Computed values

derived from HSE06, and from the study of a defect (r²SCAN, against HSE06's band edges, with one trapped carrier's self-interaction removed) run on K2PbO2 (space group P-1), F on O's site finished: formation energy of the donor in its ionized state for E_F at the bottom of the conduction band = 2.05 eV
derived from HSE06, and from the study of a defect (r²SCAN+rVV10, against HSE06's band edges) run on arsenolite (As4O6) (space group Fd-3m), F on O's site finished: formation energy of the donor in its ionized state for E_F at the bottom of the conduction band = 3.49 eV
derived from HSE06, and from a hydrogen-like model (on r²SCAN+rVV10's band mass), and from the study of a defect (r²SCAN+rVV10, against HSE06's band edges) run on ZnGaGeN3 (space group Cc), O_N finished: formation energy of the donor in its ionized state for E_F at the bottom of the conduction band = 1.54 eV
derived from HSE06, and from the study of a defect (r²SCAN, against HSE06's band edges, with one trapped carrier's self-interaction removed) run on LiCd2GaTe4 (space group I-4), In on Cd's site finished: formation energy of the donor in its ionized state for E_F at the bottom of the conduction band = 1.06 eV
derived from HSE06, and from a hydrogen-like model (on r²SCAN's band mass), and from the study of a defect (r²SCAN, against HSE06's band edges) run on ordered CdSe0.25S0.75 (space group I4/mmm), Cl_S finished: formation energy of the donor in its ionized state for E_F at the bottom of the conduction band = -0.64 eV
derived from HSE06+D3, and from a hydrogen-like model (on r²SCAN's band mass), and from the study of a defect (r²SCAN, against HSE06's band edges) run on SrTaO2N (space group P212121), F on O's site finished: formation energy of the donor in its ionized state for E_F at the bottom of the conduction band = 0.70 eV
derived from HSE06, and from the study of a defect (r²SCAN, against HSE06's band edges, with one trapped carrier's self-interaction removed) run on BaSrScO3Cl (space group P-42_1m), Zr_Sc finished: formation energy of the donor in its ionized state for E_F at the bottom of the conduction band = 1.47 eV
derived from HSE06, and from a hydrogen-like model (on r²SCAN's band mass), and from the study of a defect (r²SCAN, against HSE06's band edges) run on Cu2Ga2TeS3 (space group C2), Zn_Cu finished: formation energy of the donor in its ionized state for E_F at the bottom of the conduction band = 1.33 eV
derived from HSE06, and from the study of a defect (r²SCAN, against HSE06's band edges, with one trapped carrier's self-interaction removed) run on Li2PbO2 (space group C2/c), F_O finished: formation energy of the donor in its ionized state for E_F at the bottom of the conduction band = 1.93 eV
derived from HSE06, and from a hydrogen-like model (on r²SCAN+rVV10's band mass), and from the study of a defect (r²SCAN+rVV10, against HSE06's band edges) run on ZnSnP2 (space group P31m), S_P finished: formation energy of the donor in its ionized state for E_F at the bottom of the conduction band = 0.33 eV
derived from HSE06, and from a hydrogen-like model (on r²SCAN+rVV10's band mass), and from the study of a defect (r²SCAN+rVV10, against HSE06's band edges) run on ZnIn2SnN4 (space group Pc), O_N finished: formation energy of the donor in its ionized state for E_F at the bottom of the conduction band = -0.07 eV